Zr2NiAl3 in R-3m, No. 166 by GGA-PBEsol → logarithmic mean energy of the phonons that couple 18.0 meV, London penetration depth without defects 76 nm, coherence length without defects 616 nm, product of λ and the phonons' mean square energy 181 meV²
Ti6AuIn in Pm-3, No. 200 by GGA-PBEsol → logarithmic mean energy of the phonons that couple 21.6 meV, London penetration depth without defects 81 nm, coherence length without defects 103 nm, spread of the superconducting gap over the Fermi surface 47 %, product of λ and the phonons' mean square energy 289 meV²